zinc-blende AsGa [F$\bar{4}$3m, cubic], hydrogen at an interstitial site (H$_\text{i}$), charge state -1
functional: PBEsol
remark: from a small supercell, whose images affect the defect strongly
interatomic distance r between H and its 4th–6th closest As atoms: 2.91 Å
k$_{stretch}$(H–As) for the 4th–6th nearest As: 1.1 eV/Å²